DFT results

formula; space group; functional; enthalpy of formation [eV/atom]
Ac2AsH2Cl; #164; r²SCAN; -1.54
Chevrel-phase Mo6ThS8; -; r²SCAN; -1.10